- reaction Rh(cyclo[CCH2CH2CHCHCH2CH2CH])(acac)* → Rh(acac)* + cyclo[CCH2CH2CHCHCH2CH2CH]* on Rh(211), acac: acetylacetonate: harmonic transition-state theory on RPBE//rev-vdW-DF2 (remark: an adsorbate's ring lies on the surface, and has nearly left its metal) log10(k_f/s⁻¹) at 200 °C 12.2, log10(k_f/s⁻¹) at 300 °C 12.3
- the reaction HI* → H* + I* on Ir(111) precovered with 13.6 F per nm², 1.03 nm² cell: harmonic transition-state theory on rev-vdW-DF2 (remark: this method missed its lab check on clean surfaces' barriers; an adsorbed state may be short-lived) log10(k_f/s⁻¹) at 200 °C 10.7, log10(k_f/s⁻¹) at 300 °C 11.0, log10(k_f/s⁻¹) at 400 °C 11.3